Calculated properties

With r²SCAN, we obtain for PdBiSbO6 [P312] (at 600 kelvin) a median mean free path (MFP) of heat-conducting phonons of 10 nm, a median group velocity of heat-carrying phonons of 2.3 km/s and a thermal-conductivity-weighted median phonon lifetime of 5.5 ps.
With r²SCAN, we obtain for CaBaSi [P4/nmm] (at 300 kelvin) a median mean free path (MFP) of heat-conducting phonons of 7.8 nm, a median group velocity of heat-carrying phonons of 2.0 km/s and a thermal-conductivity-weighted median phonon lifetime of 5.6 ps.
Calculations on Bi2S3 [R-3m] (at 300 kelvin) with r²SCAN+rVV10 yield a median mean free path (MFP) of heat-conducting phonons of 34 nm, a median group velocity of heat-carrying phonons of 1.7 km/s and a thermal-conductivity-weighted median phonon lifetime of 16 ps.
With r²SCAN, we obtain for full-Heusler MnCo2Ge (at 600 kelvin) a median mean free path (MFP) of heat-conducting phonons of 12 nm, a median group velocity of heat-carrying phonons of 2.8 km/s and a thermal-conductivity-weighted median phonon lifetime of 4.2 ps.